Simulation summary

LAK predicts that a neutral vacancy on the O sublattice (site 1 of 2) in tetragonal barium strontium tungsten oxide (BaSrW2O8) [I-4m2] (36-atom supercell, referenced to the pure elements) (remark: doubtful: it includes the strain energy of another functional's geometry) has a defect formation energy of 5.4 eV.

r2SCAN+rVV10 gives a neutral Mo-on-Te antisite defect (site 3 of 4) in trigonal molybdenum vanadium telluride (MoVTe4) [P-3m1] (36-atom supercell, referenced to the pure elements) (remark: doubtful) a defect formation energy of 3.2 eV.

r2SCAN gives a neutral Se-on-Te antisite defect (4-fold site) in orthorhombic BaTeSe [Imm2] (36-atom supercell, referenced to the pure elements) a defect formation energy of 0.2 eV.

optB88-vdW gives a neutral vacancy on the Se sublattice (site 2 of 5) in triclinic MoW3Se5Te3 [P1] (24-atom supercell, referenced to the pure elements) (remark: doubtful: it includes the strain energy of another functional's geometry) a defect formation energy of 2.9 eV.

r2SCAN predicts that a neutral interstitial He atom in orthorhombic hafnium titanium nitride (HfTi2N4) [Cmcm] (42-atom supercell, referenced to the pure elements) has a defect formation energy of 3.6 eV.

r2SCAN gives a neutral C vacancy (site 5 of 7) in GeSi7C7Sn [Cm] (48-atom cell, from the pure elements) a defect formation energy of 1.6 eV.

PBEsol gives a neutral interstitial C atom in cubic BaFeAl3 intermetallic [Pm-3m] (35-atom supercell, referenced to the pure elements) a defect formation energy of 1.6 eV.

r2SCAN predicts that a neutral Ti vacancy (site 2 of 3) in Ti3TaAl8 [Amm2] (36-atom cell, from the pure elements) has a defect formation energy of 2.3 eV.

PET-OMat-S (machine-learned potential) gives a neutral W vacancy in WCl4 [C2/m] (40-atom cell, Cl-rich) (remark: doubtful: it includes the strain energy of another functional's geometry) a defect formation energy of -1.7 eV.

PBEsol predicts that a neutral vacancy on the Ni sublattice (11-fold site) in hexagonal Fe2Ni7 intermetallic [P-62m] (27-atom host supercell, Ni-rich regime) has a defect formation energy of 1.6 eV.

r2SCAN+D3(BJ) gives a neutral Au vacancy (2-fold site) in AuTeH [P-1] (36-atom cell, from the pure elements) a defect formation energy of 0.6 eV.

PBEsol predicts that a neutral vacancy on the Ti sublattice (site 2 of 2) in monoclinic hafnium zirconium titanium silicide (HfZrTi2Si8) [Pm] (24-atom supercell, referenced to the pure elements) has a defect formation energy of 3.2 eV.

HSE06 gives a neutral Pd-on-Ca antisite defect in tetragonal calcium palladium indium antimonide (Ca2Pd4InSb3) [P-4m2] (30-atom supercell, referenced to the pure elements) (remark: doubtful: it includes the strain energy of another functional's geometry) a defect formation energy of 2.7 eV.

LDA predicts that a neutral vacancy on the As sublattice (site 3 of 3) in rhombohedral In6PAs5 [R3] (48-atom supercell, referenced to the pure elements) (remark: doubtful: it includes the strain energy of another functional's geometry) has a defect formation energy of 2.7 eV.

HSE06 gives a neutral vacancy on the S sublattice in orthorhombic NiSO4 [Cmcm] (48-atom supercell, referenced to the pure elements) (remark: not the ground state) a defect formation energy of 9.3 eV.

PBEsol predicts that a neutral vacancy on the Rb sublattice in orthorhombic PdRb2F3Cl [Amm2] (28-atom supercell, referenced to the pure elements) has a defect formation energy of 4.4 eV.

LDA predicts that a neutral vacancy on the Ni sublattice (site 1 of 2) in orthorhombic Ni3Ag3Sn2 intermetallic [Pmm2] (32-atom supercell, referenced to the pure elements) (remark: doubtful: it includes the strain energy of another functional's geometry) has a defect formation energy of 0.4 eV.

PET-OMat-S (machine-learned potential) predicts that a neutral interstitial B atom in hexagonal titanium gallium nitride (Ti3GaN2) [P63/mmc] (48-atom supercell, referenced to the pure elements) has a defect formation energy of 1.4 eV.

HSE06 predicts that a neutral Ge-on-V antisite (site 1 of 4) in V6WGe [Amm2] (32-atom cell, from the pure elements) (remark: doubtful: it includes the strain energy of another functional's geometry) has a defect formation energy of -1.5 eV.

r2SCAN+D4 gives a neutral Ga vacancy (site 1 of 2) in RaGa2SiSe6 [P1] (30-atom cell, from the pure elements) (remark: doubtful: it includes the strain energy of another functional's geometry) a defect formation energy of 3.7 eV.

r2SCAN predicts that a neutral Kr interstitial in orthorhombic CsPbCl3 [Pnma] (40-atom cell, from the pure elements) has a defect formation energy of 0.7 eV.

HSE06 predicts that a neutral Al-on-Sc antisite defect (site 2 of 2) in monoclinic yttrium scandium aluminum nitride (YSc3Al2N6) [C2/m] (36-atom supercell, referenced to the pure elements) (remark: doubtful: it includes the strain energy of another functional's geometry) has a defect formation energy of 2.2 eV.

PBEsol gives a neutral vacancy on the O sublattice (4-fold site) in monoclinic cesium uranium oxide (Cs2U2O7) [C2/m] (33-atom supercell, referenced to the pure elements) a defect formation energy of 4.2 eV.

r2SCAN gives a neutral La-on-Nb antisite defect in tetragonal LaNb2Al4 intermetallic [I4/mmm] (28-atom supercell, referenced to the pure elements) a defect formation energy of 1.1 eV.

PET-OMat-S (machine-learned potential) gives a neutral vacancy on the Pt sublattice (next to 10 Pt and 2 Rh) in trigonal Rh2Pt7 intermetallic [P-31m] (27-atom host supercell, Rh-rich regime) a defect formation energy of 0.8 eV.

HSE06 predicts that a neutral vacancy on the O sublattice (site 2 of 3) in Ruddlesden-Popper Al2Gd2SrO7 (48-atom supercell, referenced to the pure elements) (remark: doubtful: it includes the strain energy of another functional's geometry) has a defect formation energy of 6.3 eV.

HSE06 gives a neutral vacancy on the Ir sublattice (site 1 of 2) in tetragonal Ir3CuAl4 intermetallic [P4/mmm] (32-atom supercell, referenced to the pure elements) (remark: doubtful: it includes the strain energy of another functional's geometry) a defect formation energy of 2.2 eV.

r2SCAN predicts that a neutral vacancy on the Ag sublattice (site 2 of 2) in rhombohedral Ag2NaSbBr6 [R3] (30-atom supercell, referenced to the pure elements) has a defect formation energy of 0.9 eV.

BEEF-vdW predicts that a neutral In-on-Sn antisite (site 1 of 3) in La2Pd3InSn4 [P-4m2] (30-atom cell, from the pure elements) (remark: doubtful: it includes the strain energy of another functional's geometry) has a defect formation energy of 0.1 eV.

r2SCAN gives a neutral vacancy on the O sublattice in rhombohedral iron copper oxide (FeCuO3) [R-3] (40-atom supercell, referenced to the pure elements) (remark: not the ground state) a defect formation energy of 2.2 eV.

HSE06 gives a neutral Ag-on-Au antisite defect (site 2 of 3) in tetragonal barium gold silver silicide (Ba2Au4AgSi3) [P-4m2] (30-atom supercell, referenced to the pure elements) (remark: doubtful: it includes the strain energy of another functional's geometry) a defect formation energy of 0.5 eV.

PBEsol gives a neutral Al-on-Ba antisite defect (14-fold site) in hexagonal Ba4SrGaAl5 intermetallic [P-6m2] (44-atom supercell, referenced to the pure elements) a defect formation energy of 1.4 eV.